Calculated properties

Na5PrW4O16 in I41/a was studied in HSE06 (remark: 4f levels left out), where its theoretical minimum direct band gap equals 5.83 eV.

titanyl fluoride in Cc was studied in HSE06, where its theoretical minimum direct band gap equals 4.25 eV.

MgGa2GeO6 in R3 was studied in HSE06, where its theoretical minimum direct band gap equals 4.93 eV, its ρ_calc equals 5.77 g/cm3 and its decomposition energy (negative if stable) equals 56 meV atom⁻¹.

Within HSE06, LiBeGe2P in P3m1 is found to have a theoretical minimum direct band gap of 1.36 eV.

Cs2NaCoCl6 in Fm-3m was studied in HSE06, where its theoretical minimum direct band gap equals 3.03 eV.

Within HSE06, pyrite-type cobalt phosphosulphide is found to have a theoretical minimum direct band gap of 2.47 eV.

Within HSE06, Rb2W4O13 in P1 is found to have a theoretical minimum direct band gap of 3.62 eV and a theoretical band gap including spin-orbit coupling of 3.15 eV.

Within HSE06, LiCo4AlO8 in F-43m is found to have a theoretical minimum direct band gap of 4.01 eV.